Relaxed structures from a DFT study of the etch step SF6(g) → 3 F (each on 1 Al) + SF3 (on 1 N) (SF6 breaking its S-F bond) on bare AlN(10-10)

They can include metastable forms, forms that only their symmetry keeps from distorting, and reference structures, such as a clean host or a free molecule. Many lattices were held, and may come from another functional. Learned potentials proposed many of the starting structures, and made any amorphous part.

A slab (48 Al, 6 F, 48 N and 1 S atoms), relaxed in r2SCAN+rVV10 with the first 48 atoms held:
103
Lattice="10.556 0 0 -4.6852 8.7729 0 0 0 27.5" pbc="T T F"
N 8.3 0.931 6.001
N 0.482 2.393 6
N 3.22 3.856 6
N 5.958 5.318 6
N -1.861 6.78 6
N 0.877 8.242 6
Al 1.306 0.851 6.201
Al 4.044 2.313 6.201
Al 6.782 3.775 6.202
Al -1.037 5.237 6.201
Al 1.701 6.699 6.201
Al 4.439 8.161 6.201
Al 6.656 0.716 6.763
N 3.024 0.928 6.84
Al -1.162 2.178 6.763
N 5.762 2.39 6.84
Al 1.576 3.64 6.763
N -2.057 3.853 6.84
Al 4.313 5.102 6.763
N 0.681 5.315 6.84
Al -3.505 6.564 6.763
N 3.419 6.777 6.84
Al -0.767 8.026 6.763
N -4.399 8.239 6.84
N 6.92 0.221 8.64
N -0.898 1.683 8.64
N 1.84 3.146 8.64
N 4.577 4.608 8.64
N -3.241 6.07 8.64
N -0.503 7.532 8.64
Al -0.009 0.019 8.68
Al 2.728 1.482 8.68
Al 5.466 2.944 8.681
Al -2.352 4.406 8.681
Al 0.386 5.868 8.68
Al 3.124 7.33 8.68
Al 5.277 0.003 9.512
N 1.644 0.218 9.535
Al 8.015 1.465 9.512
N 4.381 1.68 9.535
Al 0.197 2.927 9.512
N 7.119 3.143 9.536
Al 2.934 4.389 9.512
N -0.699 4.605 9.535
Al 5.673 5.851 9.512
N 2.039 6.067 9.535
Al -2.146 7.314 9.512
N 4.777 7.529 9.535
Al 1.369 0.733 11.345
N 8.29 0.947 11.319
Al 4.106 2.195 11.344
N 0.473 2.411 11.32
Al 6.843 3.66 11.345
N 3.212 3.873 11.319
Al -0.975 5.122 11.344
N 5.951 5.338 11.323
Al 1.761 6.584 11.344
N -1.87 6.797 11.319
Al 4.501 8.044 11.344
N 0.865 8.258 11.322
Al 6.636 0.749 12.169
N 3.013 0.951 12.212
Al -1.183 2.213 12.168
N 5.749 2.414 12.215
Al 1.557 3.676 12.168
N -2.07 3.877 12.215
Al 4.296 5.137 12.169
N 0.668 5.339 12.215
Al -3.517 6.601 12.182
N 3.406 6.8 12.216
Al -0.79 8.057 12.181
N -4.413 8.261 12.212
N 6.932 0.196 14.007
N 9.667 1.656 14.001
N 1.857 3.123 14.001
N 4.591 4.584 14.008
N -3.221 6.054 14.018
N -0.498 7.507 14.015
Al 2.743 1.445 14.084
Al 5.483 2.91 14.091
Al -2.332 4.375 14.089
Al 0.4 5.834 14.091
Al 3.142 7.297 14.091
Al -4.673 8.759 14.084
Al 5.212 0.12 14.635
Al 7.951 1.584 14.636
Al 0.138 3.035 14.632
Al 2.871 4.51 14.637
Al 5.612 5.973 14.633
Al -2.205 7.433 14.711
N 1.646 0.214 14.849
N 4.388 1.663 14.856
N 7.128 3.127 14.857
N -0.685 4.576 14.854
N 2.046 6.052 14.858
N 4.786 7.514 14.858
F -1.714 6.877 16.691
F 7.252 5.375 17.258
F -3.628 7.517 17.696
S -2.531 6.474 18.075
F -1.399 5.446 18.379
F -1.722 7.588 18.818
F 7.269 6.089 19.385

A slab (48 Al, 6 F, 48 N and 1 S atoms), relaxed in r2SCAN+rVV10 with the first 48 atoms held:
103
Lattice="10.556 0 0 -4.6852 8.7729 0 0 0 27.5" pbc="T T F"
N 8.3 0.931 6.001
N 0.482 2.393 6
N 3.22 3.856 6
N 5.958 5.318 6
N -1.861 6.78 6
N 0.877 8.242 6
Al 1.306 0.851 6.201
Al 4.044 2.313 6.201
Al 6.782 3.775 6.202
Al -1.037 5.237 6.201
Al 1.701 6.699 6.201
Al 4.439 8.161 6.201
Al 6.656 0.716 6.763
N 3.024 0.928 6.84
Al -1.162 2.178 6.763
N 5.762 2.39 6.84
Al 1.576 3.64 6.763
N -2.057 3.853 6.84
Al 4.313 5.102 6.763
N 0.681 5.315 6.84
Al -3.505 6.564 6.763
N 3.419 6.777 6.84
Al -0.767 8.026 6.763
N -4.399 8.239 6.84
N 6.92 0.221 8.64
N -0.898 1.683 8.64
N 1.84 3.146 8.64
N 4.577 4.608 8.64
N -3.241 6.07 8.64
N -0.503 7.532 8.64
Al -0.009 0.019 8.68
Al 2.728 1.482 8.68
Al 5.466 2.944 8.681
Al -2.352 4.406 8.681
Al 0.386 5.868 8.68
Al 3.124 7.33 8.68
Al 5.277 0.003 9.512
N 1.644 0.218 9.535
Al 8.015 1.465 9.512
N 4.381 1.68 9.535
Al 0.197 2.927 9.512
N 7.119 3.143 9.536
Al 2.934 4.389 9.512
N -0.699 4.605 9.535
Al 5.673 5.851 9.512
N 2.039 6.067 9.535
Al -2.146 7.314 9.512
N 4.777 7.529 9.535
Al 1.372 0.735 11.335
N 8.289 0.948 11.326
Al 4.109 2.206 11.334
N 0.473 2.412 11.327
Al 6.838 3.669 11.343
N 3.215 3.88 11.316
Al -0.98 5.13 11.342
N 5.956 5.345 11.323
Al 1.753 6.585 11.334
N -1.884 6.795 11.323
Al 4.498 8.041 11.335
N 0.859 8.259 11.317
Al 6.627 0.745 12.176
N 3.014 0.953 12.193
Al -1.185 2.218 12.174
N 5.751 2.412 12.209
Al 1.567 3.68 12.176
N -2.072 3.881 12.218
Al 4.314 5.138 12.196
N 0.668 5.335 12.209
N 3.402 6.799 12.193
Al -0.798 8.044 12.197
N -4.407 8.254 12.193
Al -3.514 6.58 12.257
N 6.929 0.179 14.019
Al 2.781 1.458 14.036
N -0.875 1.638 14.016
N 1.869 3.115 14.019
N 4.587 4.588 13.983
Al 3.115 7.274 14.036
N -0.492 7.512 13.984
Al 5.885 8.744 14.02
Al 5.466 2.927 14.07
Al -2.356 4.411 14.078
Al 0.4 5.858 14.069
N -3.241 6.069 14.077
Al 7.963 1.55 14.646
Al 0.156 3.016 14.646
Al 5.208 0.081 14.679
N 1.686 0.164 14.709
Al 2.908 4.49 14.679
N 4.797 7.464 14.708
N 4.404 1.65 14.829
N 7.141 3.099 14.78
N -0.675 4.561 14.78
N 2.051 6.031 14.828
Al 5.644 5.843 14.948
Al -2.122 7.328 14.95
F 5.574 5.261 16.519
F -1.605 7.06 16.521
F 6.581 7.434 18.129
S 7.372 5.952 18.374
F 8.14 4.514 18.819
F 6.224 5.576 19.363
F -2.23 6.697 19.359

A slab (48 Al, 6 F, 48 N and 1 S atoms), relaxed in r2SCAN+rVV10 with the first 48 atoms held:
103
Lattice="10.556 0 0 -4.6852 8.7729 0 0 0 27.5" pbc="T T F"
N 8.3 0.931 6.001
N 0.482 2.393 6
N 3.22 3.856 6
N 5.958 5.318 6
N -1.861 6.78 6
N 0.877 8.242 6
Al 1.306 0.851 6.201
Al 4.044 2.313 6.201
Al 6.782 3.775 6.202
Al -1.037 5.237 6.201
Al 1.701 6.699 6.201
Al 4.439 8.161 6.201
Al 6.656 0.716 6.763
N 3.024 0.928 6.84
Al -1.162 2.178 6.763
N 5.762 2.39 6.84
Al 1.576 3.64 6.763
N -2.057 3.853 6.84
Al 4.313 5.102 6.763
N 0.681 5.315 6.84
Al -3.505 6.564 6.763
N 3.419 6.777 6.84
Al -0.767 8.026 6.763
N -4.399 8.239 6.84
N 6.92 0.221 8.64
N -0.898 1.683 8.64
N 1.84 3.146 8.64
N 4.577 4.608 8.64
N -3.241 6.07 8.64
N -0.503 7.532 8.64
Al -0.009 0.019 8.68
Al 2.728 1.482 8.68
Al 5.466 2.944 8.681
Al -2.352 4.406 8.681
Al 0.386 5.868 8.68
Al 3.124 7.33 8.68
Al 5.277 0.003 9.512
N 1.644 0.218 9.535
Al 8.015 1.465 9.512
N 4.381 1.68 9.535
Al 0.197 2.927 9.512
N 7.119 3.143 9.536
Al 2.934 4.389 9.512
N -0.699 4.605 9.535
Al 5.673 5.851 9.512
N 2.039 6.067 9.535
Al -2.146 7.314 9.512
N 4.777 7.529 9.535
Al 1.369 0.733 11.343
N 8.288 0.948 11.322
Al 4.107 2.195 11.344
N 0.472 2.41 11.319
Al 6.844 3.657 11.344
N 3.211 3.873 11.32
Al -0.976 5.123 11.344
N 5.95 5.335 11.32
Al 1.762 6.584 11.342
N -1.868 6.8 11.322
Al 4.499 8.046 11.343
N 0.868 8.259 11.318
Al 6.632 0.747 12.178
N 3.011 0.951 12.212
Al -1.182 2.213 12.168
N 5.75 2.414 12.213
Al 1.556 3.675 12.167
N -2.069 3.877 12.217
Al 4.296 5.138 12.168
N 0.668 5.338 12.212
Al -3.523 6.601 12.17
N 3.407 6.801 12.213
Al -0.779 8.064 12.181
N -4.414 8.263 12.215
N 6.926 0.198 14.008
N -0.885 1.661 14.006
N 1.848 3.119 14.001
N 4.596 4.585 14.003
N -3.227 6.047 14.008
N -0.482 7.516 14.016
Al 2.749 1.449 14.085
Al 5.482 2.907 14.086
Al -2.335 4.374 14.094
Al 0.405 5.838 14.085
Al 3.139 7.298 14.087
Al -4.677 8.761 14.091
Al 7.95 1.583 14.631
Al 0.132 3.05 14.634
Al 2.877 4.5 14.629
Al 5.608 5.974 14.638
Al -2.205 7.436 14.634
Al 5.219 0.122 14.704
N 2.054 6.04 14.848
N 1.652 0.204 14.854
N 4.384 1.674 14.853
N 7.127 3.125 14.857
N -0.689 4.593 14.858
N 4.782 7.516 14.859
F 1.126 8.347 16.669
F -0.859 7.487 17.33
F 1.027 6.493 17.922
S 0.441 7.922 18.11
F 4.562 0.601 18.224
F 1.763 8.379 18.812
F -0.204 7.527 19.474

A slab (48 Al, 6 F, 48 N and 1 S atoms), relaxed in r2SCAN+rVV10 with the first 48 atoms held:
103
Lattice="10.556 0 0 -4.6852 8.7729 0 0 0 27.5" pbc="T T F"
N 8.3 0.931 6.001
N 0.482 2.393 6
N 3.22 3.856 6
N 5.958 5.318 6
N -1.861 6.78 6
N 0.877 8.242 6
Al 1.306 0.851 6.201
Al 4.044 2.313 6.201
Al 6.782 3.775 6.202
Al -1.037 5.237 6.201
Al 1.701 6.699 6.201
Al 4.439 8.161 6.201
Al 6.656 0.716 6.763
N 3.024 0.928 6.84
Al -1.162 2.178 6.763
N 5.762 2.39 6.84
Al 1.576 3.64 6.763
N -2.057 3.853 6.84
Al 4.313 5.102 6.763
N 0.681 5.315 6.84
Al -3.505 6.564 6.763
N 3.419 6.777 6.84
Al -0.767 8.026 6.763
N -4.399 8.239 6.84
N 6.92 0.221 8.64
N -0.898 1.683 8.64
N 1.84 3.146 8.64
N 4.577 4.608 8.64
N -3.241 6.07 8.64
N -0.503 7.532 8.64
Al -0.009 0.019 8.68
Al 2.728 1.482 8.68
Al 5.466 2.944 8.681
Al -2.352 4.406 8.681
Al 0.386 5.868 8.68
Al 3.124 7.33 8.68
Al 5.277 0.003 9.512
N 1.644 0.218 9.535
Al 8.015 1.465 9.512
N 4.381 1.68 9.535
Al 0.197 2.927 9.512
N 7.119 3.143 9.536
Al 2.934 4.389 9.512
N -0.699 4.605 9.535
Al 5.673 5.851 9.512
N 2.039 6.067 9.535
Al -2.146 7.314 9.512
N 4.777 7.529 9.535
Al 1.359 0.733 11.327
N 8.281 0.956 11.32
Al 4.111 2.206 11.328
N 0.472 2.406 11.313
Al 6.858 3.666 11.348
N 3.205 3.874 11.327
Al -0.987 5.132 11.333
N 5.952 5.334 11.324
Al 1.759 6.589 11.339
N -1.869 6.806 11.316
Al 4.49 8.051 11.336
N 0.858 8.258 11.323
Al 6.632 0.729 12.207
N 3.017 0.947 12.195
Al -1.18 2.219 12.187
N 5.749 2.413 12.214
Al 1.538 3.668 12.183
N -2.055 3.891 12.24
Al 4.296 5.144 12.175
N 0.654 5.331 12.199
Al -3.504 6.59 12.198
N 3.404 6.802 12.209
Al -0.777 8.039 12.227
N -4.408 8.259 12.203
N 6.918 0.201 14.015
Al 2.722 1.508 13.967
N 9.645 1.682 13.975
Al 5.553 2.958 14.041
N 1.836 3.137 14.005
N 4.592 4.582 14.03
Al 0.405 5.847 14.019
N -3.218 6.034 14
N -0.517 7.497 14.026
Al 5.778 8.769 14.024
Al -2.316 4.37 14.117
Al 3.132 7.314 14.088
N 1.658 0.16 14.623
Al 2.852 4.528 14.624
N 4.434 1.597 14.654
Al 7.953 1.561 14.674
Al 5.634 5.97 14.666
N 2.025 6.063 14.813
N 4.784 7.504 14.84
Al 0.183 2.896 14.914
N 7.145 3.125 14.877
Al -2.167 7.305 14.881
Al 0.61 8.707 14.934
N -0.628 4.579 14.959
F 0.457 2.087 16.357
F -2.211 6.906 16.52
F 0.751 8.456 16.571
S -0.345 5.435 16.871
F 0.867 4.463 17.125
F -1.487 4.485 17.343
F -0.212 5.98 18.402

A slab (48 Al, 6 F, 48 N and 1 S atoms), relaxed in r2SCAN+rVV10 with the first 48 atoms held:
103
Lattice="10.556 0 0 -4.6852 8.7729 0 0 0 27.5" pbc="T T F"
N 8.3 0.931 6.001
N 0.482 2.393 6
N 3.22 3.856 6
N 5.958 5.318 6
N -1.861 6.78 6
N 0.877 8.242 6
Al 1.306 0.851 6.201
Al 4.044 2.313 6.201
Al 6.782 3.775 6.202
Al -1.037 5.237 6.201
Al 1.701 6.699 6.201
Al 4.439 8.161 6.201
Al 6.656 0.716 6.763
N 3.024 0.928 6.84
Al -1.162 2.178 6.763
N 5.762 2.39 6.84
Al 1.576 3.64 6.763
N -2.057 3.853 6.84
Al 4.313 5.102 6.763
N 0.681 5.315 6.84
Al -3.505 6.564 6.763
N 3.419 6.777 6.84
Al -0.767 8.026 6.763
N -4.399 8.239 6.84
N 6.92 0.221 8.64
N -0.898 1.683 8.64
N 1.84 3.146 8.64
N 4.577 4.608 8.64
N -3.241 6.07 8.64
N -0.503 7.532 8.64
Al -0.009 0.019 8.68
Al 2.728 1.482 8.68
Al 5.466 2.944 8.681
Al -2.352 4.406 8.681
Al 0.386 5.868 8.68
Al 3.124 7.33 8.68
Al 5.277 0.003 9.512
N 1.644 0.218 9.535
Al 8.015 1.465 9.512
N 4.381 1.68 9.535
Al 0.197 2.927 9.512
N 7.119 3.143 9.536
Al 2.934 4.389 9.512
N -0.699 4.605 9.535
Al 5.673 5.851 9.512
N 2.039 6.067 9.535
Al -2.146 7.314 9.512
N 4.777 7.529 9.535
Al 1.368 0.733 11.345
N 8.289 0.947 11.319
Al 4.106 2.195 11.344
N 0.472 2.411 11.32
Al 6.843 3.661 11.344
N 3.211 3.873 11.319
Al -0.976 5.122 11.344
N 5.95 5.337 11.322
Al 1.762 6.584 11.344
N -1.87 6.796 11.319
Al 4.501 8.044 11.344
N 0.864 8.259 11.323
Al 6.636 0.75 12.17
N 3.012 0.951 12.212
Al 9.373 2.212 12.169
N 5.75 2.415 12.215
Al 1.557 3.675 12.168
N -2.07 3.876 12.215
Al 4.295 5.138 12.17
N 0.668 5.339 12.214
Al -3.519 6.601 12.18
N 3.405 6.8 12.217
Al -0.791 8.056 12.182
N -4.413 8.262 12.214
N 6.931 0.197 14.008
N 9.666 1.656 14.003
N 1.857 3.123 14.001
N 4.589 4.586 14.007
N -3.223 6.052 14.014
N -0.501 7.506 14.016
Al 2.744 1.445 14.085
Al 5.482 2.912 14.09
Al -2.333 4.375 14.09
Al 0.4 5.835 14.087
Al 3.141 7.298 14.093
Al -4.672 8.76 14.088
Al 5.209 0.121 14.632
Al 7.949 1.586 14.638
Al 0.138 3.036 14.632
Al 2.87 4.511 14.637
Al 5.611 5.972 14.635
Al -2.21 7.428 14.709
N 1.649 0.213 14.854
N 4.389 1.666 14.854
N 7.126 3.13 14.859
N -0.684 4.577 14.851
N 2.044 6.052 14.861
N 4.786 7.514 14.858
F -2.045 6.671 16.68
F -0.374 8.066 17.306
F -0.301 5.928 17.875
S -1.316 7.083 18.105
F -2.362 8.233 18.262
F -2.29 6.096 18.827
F -0.634 7.472 19.453

A slab (48 Al, 6 F, 48 N and 1 S atoms), relaxed in r2SCAN+rVV10 with the first 48 atoms held:
103
Lattice="10.556 0 0 -4.6852 8.7729 0 0 0 27.5" pbc="T T F"
N 8.3 0.931 6.001
N 0.482 2.393 6
N 3.22 3.856 6
N 5.958 5.318 6
N -1.861 6.78 6
N 0.877 8.242 6
Al 1.306 0.851 6.201
Al 4.044 2.313 6.201
Al 6.782 3.775 6.202
Al -1.037 5.237 6.201
Al 1.701 6.699 6.201
Al 4.439 8.161 6.201
Al 6.656 0.716 6.763
N 3.024 0.928 6.84
Al -1.162 2.178 6.763
N 5.762 2.39 6.84
Al 1.576 3.64 6.763
N -2.057 3.853 6.84
Al 4.313 5.102 6.763
N 0.681 5.315 6.84
Al -3.505 6.564 6.763
N 3.419 6.777 6.84
Al -0.767 8.026 6.763
N -4.399 8.239 6.84
N 6.92 0.221 8.64
N -0.898 1.683 8.64
N 1.84 3.146 8.64
N 4.577 4.608 8.64
N -3.241 6.07 8.64
N -0.503 7.532 8.64
Al -0.009 0.019 8.68
Al 2.728 1.482 8.68
Al 5.466 2.944 8.681
Al -2.352 4.406 8.681
Al 0.386 5.868 8.68
Al 3.124 7.33 8.68
Al 5.277 0.003 9.512
N 1.644 0.218 9.535
Al 8.015 1.465 9.512
N 4.381 1.68 9.535
Al 0.197 2.927 9.512
N 7.119 3.143 9.536
Al 2.934 4.389 9.512
N -0.699 4.605 9.535
Al 5.673 5.851 9.512
N 2.039 6.067 9.535
Al -2.146 7.314 9.512
N 4.777 7.529 9.535
Al 1.366 0.736 11.344
N 8.293 0.951 11.322
Al 4.104 2.198 11.344
N 0.473 2.41 11.319
Al 6.844 3.657 11.344
N 3.206 3.872 11.324
Al -0.974 5.119 11.345
N 5.947 5.334 11.319
Al 1.764 6.581 11.344
N -1.87 6.797 11.319
Al 4.501 8.047 11.344
N 0.869 8.259 11.319
Al 6.639 0.751 12.168
N 3.01 0.953 12.214
Al -1.175 2.215 12.181
N 5.748 2.413 12.215
Al 1.551 3.669 12.184
N -2.07 3.875 12.212
Al 4.294 5.136 12.169
N 0.67 5.337 12.212
Al 7.03 6.599 12.169
N 3.407 6.801 12.214
Al -0.786 8.062 12.168
N -4.413 8.263 12.215
N 6.934 0.198 14.005
N -0.88 1.667 14.015
N 1.842 3.12 14.024
N 4.59 4.584 14.007
N 7.324 6.042 14.001
N -0.487 7.509 13.999
Al 2.743 1.447 14.088
Al 5.484 2.91 14.09
Al -2.33 4.373 14.085
Al 0.399 5.832 14.083
Al 3.141 7.298 14.089
Al -4.675 8.762 14.092
Al 5.214 0.121 14.634
Al 7.954 1.586 14.635
Al 2.868 4.511 14.629
Al 5.608 5.973 14.638
Al -2.204 7.421 14.632
Al 0.131 3.043 14.717
N 1.66 0.189 14.852
N 4.389 1.663 14.857
N 7.128 3.127 14.855
N -0.697 4.601 14.852
N 2.045 6.053 14.853
N 4.785 7.515 14.859
F 0.302 2.298 16.669
F 2.449 2.145 17.345
F 1.426 4.099 17.446
S 1.157 2.67 18.043
F 0.839 1.232 18.559
F -0.179 3.192 18.668
F 1.943 3.018 19.344
